We ran LDA on ordered MoSe1.5Te0.5 [P3m1] (-1.5% uniaxial strain along [0001]) and found that its volume is 20 A^3/atom.